Computed values

At the ωB97M-V//ωB97X-D3(BJ) level, the gas-phase ion-pair formation e⁻ + EtCHO → CH3CHCHO⁺ + H⁻ + e⁻ (parent molecule: propanal) (remark: not checked against measurements) shows a thermochemical onset at 0 K of 11.68 eV. According to r²SCAN-D4//ωB97X-D3(BJ), the gas-phase dissociative ionization e⁻ + MoCpH(CO)2 → MoCp(CO)2 + H⁺ + 2 e⁻ (remark: not checked against measurements; a ground state's spin is unsure) has a thermochemical onset at 0 K of 16.28 eV. At the ωB97M-V//ωB97X-D3(BJ) level, the gas-phase dissociative ionization e⁻ + Ta(NH2)3 → Ta(NH2)2⁺ + NH2 + 2 e⁻ (remark: not checked against measurements; a ground state's spin is unsure) shows a thermochemical onset at 0 K of 10.76 eV. At the ωB97M-V//ωB97X-D3(BJ) level, the gas-phase reaction e + Pt(CO)₃(NH₃) → CO⁺ + Pt(CO)₂(NH₃) + 2e (remark: not checked against measurements) shows a thermochemical onset at 0 K of 14.88 eV.